DFT results

- TaCr₂S₆ (space group P-31m): SevenNet-l3i5 (machine-learned potential) (remark: doubtful: it includes the strain energy of another functional's geometry) heat of formation -0.8 eV atom⁻¹